{"compound": "Ge", "system": "pair made of Si at a substitutional site and H in an interstitial position, at the measured lattice, charge 0, spin 1/2, about C3v symmetry, nucleus: Ge with 4 Ge at 2.44 to 2.45 Å, 7.66 Å from the atom with the most spin, mean of 3 alike", "method": "DFT-HSE06", "remark": "this charge is never the stable one; probably depends on the cell's size; the isotropic part lacks core polarization", "isotropic ⁷³Ge hyperfine constant [MHz]": -7.39, "⁷³Ge axial hyperfine parameter b (defined by A∥ = a + 2b) [MHz]": -0.18}
{"compound": "alpha-quartz GeO2", "space_group": "P3121", "system": "Al on Ge's site next to Si on Ge's site, charge 0, spin 1/2, about C1 symmetry, nucleus: Ge with 4 O at 1.72 to 1.82 Å, 1.82 Å from the atom with the most spin", "method": "DD-PBE0 on HSE06 geometries", "remark": "HSE06, which gave the structure, may spread the hole too far; the isotropic part lacks core polarization", "isotropic ⁷³Ge hyperfine constant [MHz]": 15.0, "⁷³Ge axial hyperfine parameter b (defined by A∥ = a + 2b) [MHz]": 0.45}
{"compound": "zinc-blende Si0.5Ge0.5", "system": "Ni-on-Si substitution, an ordered alloy, charge -2, spin 1, about C3v symmetry, nucleus: Ge with 4 Si at 2.40 to 2.41 Å, 6.05 Å from the atom with the most spin, mean of 6 alike", "method": "PBEsol on HSE06 geometries", "remark": "not a gapped ground state in this method; the isotropic part lacks core polarization", "isotropic ⁷³Ge hyperfine constant [MHz]": -4.73, "⁷³Ge axial hyperfine parameter b (defined by A∥ = a + 2b) [MHz]": -0.74}